Simulation summary

TiPdSi (Pnma), bismuth-for-titanium substitution, 1 in 8
functional: optB86b-vdW
remark: doubtful: it includes the strain energy of another functional's geometry
substitution energy: 3.78 eV

TlCoBiCl6 (P312), (11-20) face, 13.4 Å film
functional: PBEsol
surface energy: 0.13 J/m²